First-principles data

| compound | space group | system | theory | remark | result |
|---|---|---|---|---|---|
| gas-phase reaction V(OMe)4 + H2O → V(OH)(OMe)3 + MeOH | - | - | transition-state theory on ωB97M-V//PBE0-D3(BJ) | not checked against measurements; the barrier from the reactants' complex may be much higher | lg(k′/s⁻¹) at 200 °C and 100 Pa coreactant partial pressure, pseudo-first-order -0.4; lg(k′/s⁻¹) at 300 °C and 100 Pa coreactant partial pressure, pseudo-first-order 0.1; lg(k′/s⁻¹) at 400 °C and 100 Pa coreactant partial pressure, pseudo-first-order 0.5 |
| H⁻ + CHF2CF⁺ ion-pair channel of gas-phase CHF2CHF under electron impact | - | parent molecule: 1,2,2-trifluoroethyl radical | CCSD(T)//ωB97X-D3(BJ) | not checked against measurements | thermochemical threshold at 0 K 13.40 eV |
| H-terminated Si(111) (one H per surface Si atom) | - | band of the symmetric C-H stretch of CH3 bonded to C (3 modes per cell) at the reacting site after the step Si-H* + Hf(NEtMe)4 → Si-Hf(NEtMe)3* + HNEtMe, lateral cell size 1.2 nm² | PBEsol | not checked against measurements; the product may have lower forms; rough, from few k-points | per-cell infrared absorption intensity summed over x and y in the surface plane 140 km/mol |
| F on O's site in amorphous In-Ga oxide (In:Ga = 1:5) | - | at an O site originally bonded to Ga at 1.87 Å, Ga at 1.91 Å, Ga at 1.92 Å | HISS | a learned potential made the glass; not checked against measurements; one site in one model; includes a lasting rearrangement of the glass | reaction energy for filling the oxygen vacancy with ½F2 (charge state 0 → +1, Fermi level at the CBM, negative if favorable) -4.36 eV; reaction energy for filling the oxygen vacancy with ½F2 (charge state +2 → +1, Fermi level at the CBM, negative if favorable) -4.70 eV |
| 2,2,6,6-tetramethyl-3,5-heptanedione (enol) adsorbed on amorphous Si3N4 with 4.3 NH2 and 4.3 NH per nm² | - | coverage 0.43 × 10¹⁴ cm⁻², molecular state | r²SCAN+rVV10 | one small patch, and a learned potential made the glass; the surface is metastable, as it has a lower form; at best metastable, as a reacted form is lower in r2SCAN+rVV10 | deformation energy of the surface 0.03 eV; E_def(adsorbate) 0.04 eV; interaction energy of the deformed adsorbate and surface -0.93 eV; adsorption energy contribution from nonlocal vdW correlation -0.62 eV |
| the aqueous reaction NH2OH + Si(NH2)(NHSiH3)3 → NH3 + Si(ONH2)(NHSiH3)3 | - | undissociated molecules at 1 mol/L in pure water, no explicit solvent | PBE0-D3(BJ)/SMD//B3LYP-D4 | checked against only a few measurements | reaction Gibbs energy Δ_rG at 25 °C -35.3 kJ/mol |
| bixbyite In2O3 | Ia-3 | Na migration by the interstitial mechanism, path: the lowest for long-range travel, charge +1 | r2SCAN | a rival form or path lies close; not checked against measurements | E_m(ΔV/V_0 = -1.5%, hydrostatic strain) 1.321 eV; E_m(ΔV/V_0 = +1.5%, hydrostatic strain) 1.147 eV; minimum hopping barrier among orientations at ε_biaxial = -2% in the (001) plane 1.217 eV; minimum hopping barrier among orientations at ε_biaxial = +2% in the (001) plane 1.002 eV; minimum hopping barrier among orientations at ε = -1% under uniaxial stress σ ∥ [110] 1.184 eV; minimum hopping barrier among orientations at ε = +1% under uniaxial stress σ ∥ [110] 1.138 eV |
| gas-phase ion-pair formation e⁻ + InMeI → InI⁺ + CH3⁻ + e⁻ | - | - | CCSD(T)//ωB97X-D3(BJ) | not checked against measurements | thermochemical threshold at 0 K 9.33 eV |
| aqueous acid–base equilibrium [CoF3(H2O)3] ⇌ H⁺ + [CoF3(OH)(H2O)2]⁻ | - | - | ωB97M-V/SMD//B3LYP-D4 with 12 explicit outer waters plus a DLPNO-CCSD(T) correction found without them | the same calculation in ωB97M-V/SMD missed its lab check; the method's mean absolute error on like measurements is 1.9 log units; a species may have a lower form; a structure keeps a stray imaginary mode | pKa value at 25 °C 8.6 |
| bare (0001) face of ruthenium | - | (1-ethyl-1,4-cyclohexadiene)(ethylbenzene)ruthenium adsorbed on a full inhibitor layer of butanethiol (bound by BuSH → C4H9S* + ½ H2; 5.7 per nm²), less one molecule per cell,, at a gas pressure of 10 Pa, in a 1.57 nm² simulation cell | transition-state theory on rev-vdW-DF2//r²SCAN+rVV10 | not checked against measurements; with estimated vibrations | log10 of the fractional coverage of physisorbed or chemisorbed intact molecules in equilibrium with the gas at 250 °C, not counting reactions -9.2 |
| polar o-phase (Pca21) HfO2 (001) film with 4 layers of metal ions and vacuum on both sides | - | polar axis [001], positive face: F⁻ added, negative face: O → F, 1 each per 26 Å² | HSE06 on r²SCAN+rVV10 geometries | not checked against measurements | surface energy σ (mean of both faces, relative to the crystal and free HF and H2O at 0 K) 1.06 J m⁻²; total energy referenced to the monoclinic (P21/c) bulk crystal and isolated HF and H2O at T = 0 K 505.1 meV per cation; E(parent bulk) − E(monoclinic P21/c bulk) 72.4 meV per cation; vacuum level (VL) offset of the +P face with respect to the −P face -1.09 eV |
| adsorbate-free Rh (111) facet | - | surface Rh atom (bonded to 9 Rh, and to Cl and Nb of the adsorbate; 0.1 Å above the adsorbate-free surface's top heavy atom; one of 2 alike) beside reacted NbCl5 (split into Cl4Nb (on Rh) and Cl (on Rh)), 1.01 nm⁻² coverage | r²SCAN+rVV10 | other products may be lower | smallest bond length d(Rh–Rh) 2.63 Å; maximum bond distance r_max(Rh–Rh) 2.76 Å; distance from surface Rh to the bonded Cl atom of the adsorbate 2.42 Å; distance from surface Rh to the bonded Nb atom of the adsorbate 2.75 Å |